DFT results

| compound | symmetry | system | theory | remark | result |
|---|---|---|---|---|---|
| CaMoS2Cl (100) | I-4m2 | 5.7 Å thick film | LDA | - | average nearest-neighbor distance ⟨dNN⟩ 2.397 Å; film thickness measured between the outermost atomic centers 6.622 Å; minimum interatomic distance 2.180 Å |
| Nb4Si3C | Pm-3m | - | PET-OMAD-S (machine-learned potential) | - | formation energy from the elements -0.11 eV/atom |
| MnAu2 (001) | I4/mmm | 17.4 Å thick film | optB86b-vdW | - | work function φ 5.07 eV |
| Hf2Zr2Se3STe4 | - | sheet | PBE | doubtful: it includes the strain energy of another functional's geometry | mixing energy relative to isostructural HfZrSe2Te2 and HfZrS2Te2 sheets -0.377 meV/atom |
| AuIn2 | P4/nmm | (100) surface, 5.3 Å film | r²SCAN+rVV10 | - | work function φ 4.19 eV |
| TaNbP2 | Cm | - | RPBE | - | computed E_gap (HOMO-LUMO) 0.000 eV |
| Cd2Zn2Se3Te | Pmm2 | Sb substituting for Se (site 2 of 2), 1 in 12 | BLYP | doubtful | total spin moment per cell 0.085 μ_B; largest local magnetic moment (spin contribution) 0.033 μ_B |
| BiSbI6 | - | two-dimensional (2D) nanosheet | PBEsol | - | largest normal-mode wavenumber at the simulation cell's Brillouin-zone center 166.8 cm^-1 |